Simulation summary

RaMn2N2 (space group Pnma, no. 62) by HSE06 -> theoretical least direct gap 1.63 eV
MgMnFeS3 (space group Cc, no. 9) by r2SCAN+rVV10 -> theoretical least direct gap 0.63 eV